RePtNiGa (F-43m), on the lattice of MnPtNiGa by PBEsol => net magnetization 0.00 μB per atom
CuCsRbBr₄ (I4̄m2) by PBEsol => net magnetization 0.14 μB per atom
Sr2HfRuO6 (I4/m), -1% biaxial strain in the (100) plane by PBEsol => net magnetization 0.20 μB per atom
V₈YLaB₂ (P6/mmm) by PBE => net magnetization 0.00 μB per atom
SnVS₃Se (P3m1) by PBE+D3(BJ) => net magnetization 0.18 μB per atom
Co₅PtFeMn (Pmmm) by PBEsol => net magnetization 1.74 μB per atom
MnCdAgF₆ (C2/c) by PBE+U => net magnetization 0.44 μB per atom
NiFe₃B₄ (Imm2), +1.2% biaxial strain in the (010) plane by PBEsol => net magnetization 0.42 μB per atom
Ca2CoAg (P4/mmm) by PBE (remark: doubtful: the run may have ended in a false, metastable or unconverged electronic or spin state) => net magnetization 0.00 μB per atom
Cu₃Al₃InSc₂O₁₂ (Cm) by r²SCAN => net magnetization 0.14 μB per atom
Sn₂Pt₂YGd (R3m) by HSE06 => net magnetization 1.32 μB per atom
BaGd (Pm-3m) by LDA => net magnetization 3.74 μB per atom
OsRb₂Cl₃Br₃ (Fmm2), on the lattice of K2OsCl3Br3 by PBEsol => net magnetization 0.22 μB per atom
Al₃CoWTi (Amm2) by r²SCAN => net magnetization 0.19 μB per atom
CrMoB₄ (P6/mmm) by rSCAN => net magnetization 0.00 μB per atom
antiperovskite PtCr₃N, spins ferromagnetic by WC => net magnetization 0.11 μB per atom